Computed values

Calculations on ordered Sn₀.₅Si₀.₅O₂ (space group F4̄3m) with HSE06+D3(BJ) yield a theoretical direct gap E_g,dir of 4.854 eV.

With PET-OMAD-S (machine-learned potential), we obtain for ordered Hf₀.₅Ti₀.₅N (space group P6̄m2) (remark: without LO-TO splitting) an ω_max(Γ) of 681 cm^-1.

With r2SCAN meta-GGA, we obtain for Zr₄C₃Si (space group P6₃/mmc) a formation energy per atom of -1.00 eV/atom.

With RPBE, we obtain for CoRu (space group Pm-3m) an atomic volume of 12.8 Å^3/atom.

Calculations on Na₆SnWO₈ (sodium tin tungsten oxide) (space group P2) with DFT (PBEsol) yield an atomic volume of 12.3 Å^3/atom.

With PBE+D3(BJ), we obtain for Pt₃S₂Se₄ (space group C2/m) ((001) biaxial strain, ε = -1.6%) a ΔE vs. the undeformed cell of 5.987 meV atom⁻¹ and a ⟨σ_∥⟩ (tension positive) of -3.143 GPa.

With LAK, we obtain for intermetallic PtNi₃Ga₄ (space group Cmmm) an electronic density of states near the Fermi level (within about 0.2 eV) of 0.395 states/eV per atom.

With DFT (PBE), we obtain for Pb2MgS2Se (space group P3m1) a m_e* of 0.27 m_e.